crystal & system & theory & remark & result \\
\hline
surface reaction MoOF4_ads → MoF4_ads + O_ads on single-crystal Mo(111) & - & r2SCAN+rVV10//rev-vdW-DF2 & the same calculation in rev-vdW-DF2 missed its lab check; it probably has a faster way to split; a reactant or product has no intact minimum; further bonds break past the saddle & activation energy from the adsorbed reactant 0.87 eV; transition-state energy referenced to the vapor-phase reactant -4.54 eV \\
the reaction TiCl* → Ti* + Cl* on Si-terminated TiSi(210) (axes b < c < a) & - & optB88-vdW//rev-vdW-DF2 & the same calculation in rev-vdW-DF2 missed its lab check; the saddle has no imaginary mode on a rigid slab; the top lies below the separated reactants or products & activation energy from the adsorbed reactant 0.91 eV \\
the reaction Al(Me-amd)(C2H5)2* → Al(C2H5)2* + Me-amd* on Al/Sc-terminated Al3Sc(111) & Me-amd: N,N'-dimethylacetamidinate & r2SCAN+rVV10//rev-vdW-DF2 & the same calculation in rev-vdW-DF2 missed its lab check & activation energy from the adsorbed reactant 0.23 eV; transition-state energy referenced to the vapor-phase reactant -1.26 eV \\
the reaction CH3C(N)NC* → CH3CN* + CN* on Al/Co-terminated CoAl(110) & - & rev-vdW-DF2 & this method missed its lab check; the program warned about an electronic state & activation energy from the adsorbed reactant 0.85 eV \\
loss of one H atom from adsorbed CH4 to the Rh(111) surface, leaving CH3* and H*, at a CHC precoverage of 4.0 per nm² & periodic surface cell of 1.01 square nanometres & optB88-vdW//rev-vdW-DF2 & the same calculation in rev-vdW-DF2 missed its lab check on clean surfaces' barriers; the surface itself rearranges; the layer rearranges into a lower form than its reference & activation energy from the adsorbed reactant 0.88 eV; reverse E_a relative to isolated adsorbed products 0.64 eV; transition-state energy referenced to the vapor-phase reactant 0.59 eV; transition-state energy relative to that on the clean surface, both referenced to the gas phase 0.06 eV \\
splitting of chemisorbed CH3CHCH into adsorbed CH3CCH and a hydrogen adatom on Si-terminated NbSi2(10-12) & - & rev-vdW-DF2 & this method missed its lab check & activation energy from the adsorbed reactant 0.69 eV \\
RuH(PF2)(ads) → RuH(ads) + PF2(ads) on Ru(0001) & - & r2SCAN+rVV10//rev-vdW-DF2 & the same calculation in rev-vdW-DF2 missed its lab check & activation energy from the adsorbed reactant 0.28 eV \\
the reaction CH3CHC* → CH2CHC* + H* on Si-terminated TaSi2(10-12) & - & optB88-vdW//rev-vdW-DF2 & the same calculation in rev-vdW-DF2 missed its lab check & activation energy from the adsorbed reactant 0.96 eV \\
CH3CH(CH2)NCHCNC(CH2)CH2(ads) → CH3CH(CH2)NCHCNCCH2(ads) + CH2(ads) on δ-Ni2Si(100) with Ni termination, axes b < a < c & - & r2SCAN+rVV10//rev-vdW-DF2 & the same calculation in rev-vdW-DF2 missed its lab check & activation energy from the adsorbed reactant 1.22 eV \\
SiCl2CH3(ads) → CH3(ads) + SiCl2(ads) on Cu(111) & - & rev-vdW-DF2 & this method missed its lab check & activation energy from the adsorbed reactant 1.27 eV \\
reaction Co(cyclo[CCHCHCHCH])* → Co* + cyclo[CCHCHCHCH]* on Co/Si-terminated CoSi(100) precovered with 15.4 Si per nm² & periodic surface cell of 1.17 square nanometres & r2SCAN+rVV10//rev-vdW-DF2 & the same calculation in rev-vdW-DF2 missed its lab check on clean surfaces' barriers; the surface itself rearranges; the barrier may be too high, as the path starts above the reactants' lowest state; the saddle has no imaginary mode on a rigid slab; the slab's lower magnetic state isn't used & activation energy from the adsorbed reactant 1.96 eV \\
the reaction SiBrCH3* → SiCH3* + Br* on Si-terminated tetragonal MoSi2(112) & - & RPBE//rev-vdW-DF2 & - & activation energy from the adsorbed reactant 0.21 eV \\